Simulation summary

Calculations on tetragonal MgScLuO4 (I4mm) with DFT (PBEsol) yield a mean electron effective mass of 0.74 m_e.

Calculations on rhombohedral LaYAl2O6 (R32) (biaxially strained by -0.5% in the (0001) plane) with MACE-MPA-0 (machine-learned potential) yield a volume of 11 Å³/atom.